crystal	space group	case	method	remark	result
Pb0.622Ge0.378Se	Fm-3m, #225	chemically disordered alloy	r2SCAN+rVV10	The cell didn't keep the structure that is given, since the atoms of one kind of site moved 0.12 Å together, so its values are those of a distorted form	mixing energy 20.0 meV/atom; interaction parameter 0.171 eV per shared site; density 7.18 g/cm³; volume above Vegard's law 4.2 %
LuNi0.5Co0.5O3	Pnma, #62	chemically disordered alloy	r2SCAN+U	-	mixing energy 5.5 meV/atom; interaction parameter 0.111 eV per shared site; net spin moment 0.10 μB/atom; density 9.20 g/cm³; volume above Vegard's law 0.6 %
Lu0.25Tb0.75VO4	I4_1/amd, #141	chemically disordered alloy	r2SCAN	-	mixing energy 1.1 meV/atom; interaction parameter 0.035 eV per shared site; density 5.80 g/cm³; volume above Vegard's law 0.0 %
Ti0.75Ta2.25Ge	I-4, #82	chemically disordered alloy	r2SCAN	-	mixing energy -11.2 meV/atom; interaction parameter -0.079 eV per shared site; net spin moment 0.00 μB/atom; density 12.52 g/cm³; volume above Vegard's law -0.3 %
Ni0.75Fe2.25Ge	Pm-3m	random alloy	r2SCAN	-	mixing energy 39.8 meV/atom; interaction parameter 0.283 eV per shared site; net spin moment 1.53 μB/atom; density 8.35 g/cm³; volume above Vegard's law 0.7 %
Pt0.75Mo0.25Se2	P-3m1, #164	chemically disordered alloy	r2SCAN+rVV10	-	mixing energy 22.9 meV/atom; interaction parameter 0.367 eV per shared site; net spin moment 0.00 μB/atom; density 8.33 g/cm³; volume above Vegard's law 3.0 %
Al0.25Ti0.75B2	P6/mmm	random alloy	r2SCAN	-	mixing energy 22.9 meV/atom; interaction parameter 0.366 eV per shared site; density 4.20 g/cm³; volume above Vegard's law -0.2 %
CdSe0.371S0.629	F-43m	random alloy	r2SCAN+rVV10	-	mixing energy 3.5 meV/atom; interaction parameter 0.030 eV per shared site; density 5.13 g/cm³; volume above Vegard's law -0.1 %
FeSi0.733Ti0.267	Pm-3m, #221	chemically disordered alloy	r2SCAN	-	mixing energy -110.1 meV/atom; interaction parameter -1.126 eV per shared site; density 6.89 g/cm³; volume above Vegard's law -0.3 %
NiTa1.5Sb0.5O6	P4_2/mnm, #136	chemically disordered alloy	r2SCAN+U	-	mixing energy 5.1 meV/atom; interaction parameter 0.122 eV per shared site; net spin moment 0.00 μB/atom; density 7.94 g/cm³; volume above Vegard's law 0.2 %
Lu0.625Bi0.375VO4	I4_1/amd, #141	chemically disordered alloy	r2SCAN	-	mixing energy 7.1 meV/atom; interaction parameter 0.183 eV per shared site; density 6.29 g/cm³; volume above Vegard's law 0.0 %
Zr2Si0.5Co0.5	I4/mcm, #140	chemically disordered alloy	r2SCAN	-	mixing energy 55.1 meV/atom; interaction parameter 0.662 eV per shared site; density 6.57 g/cm³; volume above Vegard's law 0.0 %
ZnSe0.929O0.071	P63mc	random alloy	r2SCAN	-	mixing energy 35.9 meV/atom; interaction parameter 1.083 eV per shared site; density 5.33 g/cm³; volume above Vegard's law -0.2 %
SrMo0.5Ge0.5O3	P4/mmm, #123	chemically disordered alloy	r2SCAN+U	-	mixing energy -5.5 meV/atom; interaction parameter -0.111 eV per shared site; net spin moment 0.00 μB/atom; density 6.10 g/cm³; volume above Vegard's law 0.4 %
Ti2AlC0.75N0.25	P6_3/mmc, #194	chemically disordered alloy	r2SCAN	-	mixing energy -9.1 meV/atom; interaction parameter -0.195 eV per shared site; density 4.11 g/cm³; volume above Vegard's law 0.0 %
Cu2GeTe1.467S1.533	Imm2, #44	chemically disordered alloy	r2SCAN+rVV10	-	mixing energy 43.7 meV/atom; interaction parameter 0.350 eV per shared site; density 5.51 g/cm³; volume above Vegard's law 0.1 %